Calculations on an In_Pd center (next to 6 Pd, 1 Pt and 5 Sb) in PtPd3Sb (C2/m) (1 out of 18) with DFT-HSE06 yield a density of electronic states g(E) within roughly 0.4 eV on either side of the Fermi level of 0.405 states/eV per atom.